DFT results

huttonite (thorium(IV) silicate), temperature: 600 by Boltzmann equation in r2SCAN -> mean lattice thermal conductivity in r2SCAN at 600 K 2.2 W/(m K), lattice thermal conductivity in its worst direction at 600 K by the Boltzmann equation in r2SCAN 1.96 W/(m K), ratio of the best direction's lattice thermal conductivity to the worst's at 600 K by the Boltzmann equation in r2SCAN 1.32, mean width of the phonons, as a share of their frequency, at 600 K by the Boltzmann equation in r2SCAN 3.90 %, share of the lattice thermal conductivity that is tunnelling between modes at 600 K by the Boltzmann equation in r2SCAN 26.00 %
rutile-type silicon(IV) oxide, temperature: 600 by Boltzmann equation in r2SCAN -> mean lattice thermal conductivity in r2SCAN at 600 K 34.8 W/(m K), lattice thermal conductivity in its worst direction at 600 K by the Boltzmann equation in r2SCAN 26.75 W/(m K), ratio of the best direction's lattice thermal conductivity to the worst's at 600 K by the Boltzmann equation in r2SCAN 1.90, mean width of the phonons, as a share of their frequency, at 600 K by the Boltzmann equation in r2SCAN 1.20 %, share of the lattice thermal conductivity that is tunnelling between modes at 600 K by the Boltzmann equation in r2SCAN 2.00 %